Computed values

With GGA-PBEsol, we obtain for Mn substituting for Sc at the Σ11 (113)[1-10] symmetric tilt grain boundary of L1₂ Al3Sc (solute coverage 0.9 atoms/nm²) (remark: not checked against measurements) a segregation energy relative to the equivalent site in bulk Al3Sc (negative if bound), most stable site of -0.67 eV.